compound; symmetry; method; result
CsNbN2; Fd-3m; r2SCAN shifted to the HSE06 gap; "long-wavelength limit of the optical refractive index n∞ 2.46; clamped-ion dielectric permittivity ε(∞) 6.07; refractive index at 589 nm 2.75; direct-transition absorption onset at α = 1 × 10⁴ cm⁻¹ 2.59 eV; calculated offset of the absorption onset above the band gap 0.02 eV; direct-transition absorption onset at α = 10 × 10⁴ cm⁻¹ 2.87 eV"
La2ZrPt3Ge4; P-4m2; r²SCAN; enthalpy of formation -1.03 eV per atom